We ran RPBE ΔSCF on r²SCAN+rVV10 geometries on a surface Ru atom (bonded to H, 6 Al and 4 Ru, and to Al of the adsorbate; 0.1 Å above the adsorbate-free surface's top heavy atom) beside reacted AlHMe2 (split into C2H6Al (on Ru) and H (on Ru)) on bare, unpassivated (110) RuAl (adsorbed at a surface density of 1.00 × 10¹⁴ per cm²) (remark: its lab check passed, but had no case like this; other products may be lower) and found that its ΔBE(Ru 3d5/2) vs. the substrate peak is 0.08 eV.